Computed values

formula; symmetry; method; surface energy σ [J/m2]
AgInO8Se2(11-2) surface; C2/m; DFT (r2SCAN); 0.5
antifluorite dicalcium silicide(331) surface; -; DFT (r2SCAN); 0.7